DFT results

crystal, symmetry, case, method, average nearest-neighbour interatomic distance [Å], extent of the slab's atomic coordinates along the surface normal [Å], smallest interatomic separation [Å]
Cr-Rh-Zn compound Cr2Rh3Zn, "P4/mmm, No. 123", "(1 1 0) surface, film thickness 6.3 Å", DFT (PBEsol), 2.494, 4.570, 2.416
ThCr2Si2-type BaRu2As2, -, "(1 0 1) surface, film thickness 7.8 Å", r2SCAN meta-GGA, 2.602, 6.688, 2.376
InAl3P2Sb2, "R3m, No. 160", "(11-20) surface, film thickness 4.2 Å", HSE06 hybrid DFT, 2.441, 2.972, 2.290
Zr2N2O, "C2/m, No. 12", "(0 1 0) surface, film thickness 8.5 Å", HSE06 hybrid DFT, 2.057, 6.776, 2.009
Sc2CoAs (scandium cobalt arsenide), "Amm2, No. 38", "(0 1 0) surface, film thickness 10.7 Å", r2SCAN meta-GGA, 2.583, 9.249, 2.435
lead sulfide (PbS), "P63/mmc, No. 194", "(11-20) surface, film thickness 12.2 Å", DFT (PBEsol), 2.785, 10.06, 2.753
CaCu2GeSe4, "I-42m, No. 121", "(1 0 0) surface, film thickness 12.2 Å", HSE06 hybrid DFT, 2.428, 11.94, 2.343
Ag2GeSSe2, "Cmc21, No. 36", "(0 1 0) surface, film thickness 10.7 Å", HSE06 hybrid DFT, 2.376, 8.933, 2.112